DFT results

HSEsol predicts that LaBiAl2O6 (P4/nbm) has a calculated bandgap of 4.08 eV.

DFT-PBE gives K2ClBr (R-3m) (+0.75% biaxial strain in the (0001) plane) (remark: without LO-TO splitting) a highest optical phonon frequency at Γ of 142 cm-1.